First-principles data

| Crystal | System | Theory | Remark | Nuclear quadrupole coupling constant C_Q of ⁶⁷Zn [MHz] | Asymmetry parameter of the nuclear quadrupole interaction |
|---|---|---|---|---|---|
| amorphous InGaZnO4 quenched at 3 K/ps | Zn atom (neighbours O at 1.91, 2.06 and 2.18 Å; H at 1.66 Å; nearest metal Zn at 2.74 Å; 1.61 Å from the defect) at an O vacancy holding one H (charge +1; as H on metal; the missing O was bonded to 2 Ga and 2 Zn; nearest metals Zn at 1.6 Å, Zn at 2.2 Å, Ga at 2.3 Å, Ga at 2.6 Å and Ga at 3.5 Å) | HSE06 on r2SCAN geometries | such values missed their lab check; a learned potential made the glass | -30.1 | 0.66 |